Task: estimate the r²SCAN+rVV10 result for the reaction Al-O + HF → Al-F + H-O of one molecule with one Al-O bond in amorphous-phase MgAl2O4 (in the product, for one typical 1.74 Å Al–O bond, with the attacked Al bonded to 4 O and the leaving O to 2 Al and 1 Mg at 94° and 122° to the bond) (remark: a learned potential made the glass; other bonds change too; the molecule falls apart with no barrier; the attacked bond doesn't fully break).
Answer: distance between the attacked Al and the leaving O 1.79 Å, separation between the Al under attack and the incoming molecule's F 1.98 Å, interatomic distance between the reacting molecule's F and the migrating H 2.41 Å and O(leaving)–H(transferred) distance 0.97 Å

Task: estimate the r²SCAN+rVV10 result for the reaction Al-O + H2 → Al-H + H-O of one molecule with one Al-O bond in amorphous-phase Al3O3N (at one 1.79 Å bond picked as typical, with the attacked Al bonded to 2 O and 2 N, and the leaving O to 3 Al at angles of 119° and 139° to the bond, with the molecule beside it, before it reacts) (remark: a learned potential made the glass).
Answer: distance between the attacked Al and the leaving O 1.80 Å, Al(attacked)–H(attacking, from the molecule) distance 3.34 Å, H–H separation between the attacking and transferring atoms of the molecule 0.75 Å and O(leaving)–H(transferred) distance 1.77 Å